r2SCAN molecular dynamics predicts that one impact of a neutral 25 eV Ar atom on hydroxylated monoclinic HfO2(-111), with 2.3 terminal OH and 2.3 bridging OH per nm², after adding 3.1 HF per nm² (incident along the normal, aimed at a point 0.1 Å from the highest Hf atom, on a line that passes 0.69 Å from F 0.3 Å above the top and 0.10 Å from Hf 1.6 Å below the top, slab at 0 K, at the moment of the greatest force on the projectile) (remark: one trajectory, not a mean) has a force on the projectile of 24.5 eV/Å, a distance from the projectile to the nearest F atom of 1.61 Å and a depth of the projectile (below the host's highest atom, negative above it) of -1.51 Å.